Computed values

DFT (r2SCAN) predicts that WNiB (P-62m) has a magnetic moment of 0.00 μ_B/atom.
DFT-LDA predicts that Sc₂TaNb₂₀S₄₀ (P1̄, #2) has a heat of formation of -1.32 eV/atom.
r²SCAN+rVV10 gives In2Se3 (R-3c) a heat of formation of -0.65 eV/atom. As measured, In2Se3 (phase not stated) has a formation enthalpy of -82 kcal/mol (298 K).
DFT (r2SCAN) gives Y9Co8Ga7 (Pm) a magnetic moment of 0.01 μ_B/atom.
r²SCAN+rVV10 predicts that Sr₂AuAs (Fm3̄m, #225) has a calculated lowest direct bandgap of 1.14 eV.
DFT (r2SCAN) predicts that Ba2Y2O5 (C2/m) has a heat of formation of -3.35 eV/atom.
G0W0 with spin-orbit coupling predicts that Hg₂SiO₄ (Fddd, #70) has a calculated energy gap of 3.63 eV.
DFT (r2SCAN) predicts that Sr₄Ru₂O₉ (P321, #150) has a magnetic moment of 0.00 μ_B/atom.
DFT (r2SCAN) gives Ba₂HfZrN₄ (P4/nmm, #129) a magnetic moment of 0.00 μ_B/atom.
DFT (r2SCAN) predicts that Fe₁₀CoZn (P4/mmm, #123) has a heat of formation of -0.03 eV/atom.
DFT (r2SCAN) predicts that PtV₂₆N₂₇ (P6̄m2, #187) has a mean atomic volume of 8.6 Å3/atom.
DFT (r2SCAN) gives NaRuO₄ (I4₁/a, #88) a heat of formation of -1.17 eV/atom.
DFT (r2SCAN) predicts that body-centered tetragonal In(001) surface has a γ_surf of 0.35 J/m². As measured, In (I4/mmm) has a mean surface energy of 0.63 J/m² (generally measured just below melting point).
DFT (r2SCAN) gives In₆Zr₉N₁₃ (P3̄m1, #164) a shear modulus G of 57 GPa and a Young's modulus of 148 GPa.
HSE06+D3 predicts that BaBeTe₂ (I4̄2d, #122) has a magnetic moment of 0.00 μ_B/atom.
r²SCAN+U+rVV10 gives the (001) surface of Cu7Al2O10 (P-1) a γ_surf of 0.82 J/m².
hybrid DFT (HSE06) gives SrPb₂NdGaTi₃O₁₂ (P2₁, #4) (remark: 4f levels left out) a calculated energy gap of 3.50 eV.
DFT (r2SCAN) gives Y₅TaWO₁₂(021̄) surface (P1̄, #2) a γ_surf of 1.25 J/m².
r²SCAN+rVV10 predicts that Cs₃MgCl₅(111) surface (I4/mcm, #140) (remark: perhaps lowered by a distortion) has a γ_surf of 0.30 J/m².
DFT (r2SCAN) gives CaBi2O5 (Pbca) a mean atomic volume of 15.4 Å3/atom.
DFT (PBEsol) gives the (010) surface of Th3UC4 (Cmmm) a γ_surf of 0.98 J/m².
DFT (r2SCAN) predicts that VRh (P4/mmm, #123) has a magnetic moment of 0.00 μ_B/atom.
DFT (r2SCAN) predicts that Cs₄KTiWO₃F₉ (Pm, #6) has a calculated energy gap of 3.64 eV.
r²SCAN+rVV10 gives Cs₂Cu₂MgI₆(101) surface (P2₁/m, #11) a γ_surf of 0.15 J/m².
hybrid DFT (HSE06) predicts that ThB₂O₅ (P2₁/c, #14) has a calculated energy gap of 6.68 eV.
DFT (r2SCAN) predicts that the (130) surface of Ti2Si (Immm) has an E_vac − EF of 4.09 eV.
DFT (r2SCAN) predicts that ZrRuB(311) surface (Pmma, #51) has a γ_surf of 2.60 J/m².
DFT (r2SCAN) predicts that Hf₃N (R3̄m, #166) has a shear modulus G of 92 GPa and a Young's modulus of 231 GPa.
DFT (r2SCAN) predicts that KIr₂B₂(001) surface (I4/mmm, #139) has a γ_surf of 0.45 J/m².
DFT (r2SCAN) gives AuZnAl (F4̄3m, #216) a D_calc of 8.85 g/cm3, an E_hull (compound itself excluded from the hull) of 36 meV per atom, an energy of cohesion of 3.14 eV/atom and a total DOS at the Fermi energy of 0.33 per eV per atom.
DFT (r2SCAN) gives Li2MgSiS4 (Pmn21) a mean atomic volume of 20.1 Å3/atom.
hybrid DFT (HSE06) predicts that BaZn₂N₂ (P3̄m1, #164) has a heat of formation of -0.17 eV/atom.